Na3PaS4 (Cmmm) was studied in r²SCAN, where its E_hull equals 29 meV per atom, its atomization energy per atom equals 4.35 eV atom⁻¹, its density ρ equals 3.88 g/cc and its DFT+SOC formation energy equals -1.679 eV atom⁻¹.

Within r²SCAN, AuGaU (P6_3/mmc) is found to have an unscreened intraband plasma energy of 2.08 eV, a lowest-energy plasmon of 14.63 eV, an opaque-surface solar absorptance α_sol of 39 %, a VLT (10 nm film) of 16 % and an average interband contribution to Im(ε) in the 800–2500 nm range of 47.

Within r²SCAN, Ni3Zn2 (R-3m) is found to have a formation energy of -0.12 eV atom⁻¹.

Br4CsInSn (I4mm) was studied in r2SCAN+rVV10 shifted to the HSE06 gap, where its calculated absorption onset energy minus bandgap equals 0.01 eV, its photon energy hν at the 10 per micron onset of direct absorption equals 2.33 eV, its direct absorption coefficient at 589 nm equals 9.6 per μm and its photovoltaic efficiency limit of a 0.5 μm film from direct optical transitions equals 29.5 %.

CoRuSb4 (P2/m) was studied in r²SCAN, where its K0 equals 114 GPa.

Rb2KZrOF5 (I4mm) was studied in r²SCAN, where its average QTAIM charge of Rb equals 0.91 e, its average QTAIM charge of K equals 0.88 e, its average QTAIM charge of Zr equals 2.71 e, its average QTAIM charge of O equals -1.30 e and its average QTAIM charge of F equals -0.82 e.

Sc2BiSb (P63/mmc) was studied in r2SCAN+rVV10, where its Fermi-level DOS projected onto Sc 3d orbitals (per eV per Sc atom) equals 0.28, its Fermi-level DOS projected onto Bi 6s orbitals (per eV per Bi atom) equals 0.001, its Fermi-level DOS projected onto Bi 6p orbitals (per eV per Bi atom) equals 0.094, its Fermi-level DOS projected onto Sb 5s orbitals (per eV per Sb atom) equals 0.001 and its Fermi-level DOS projected onto Sb 5p orbitals (per eV per Sb atom) equals 0.060.

Within r²SCAN, Ni4PtSc5 (P4/mmm) is found to have an average QTAIM charge of Sc of 1.52 e, an average QTAIM charge of Ni of -1.48 e and an average QTAIM charge of Pt of -1.71 e.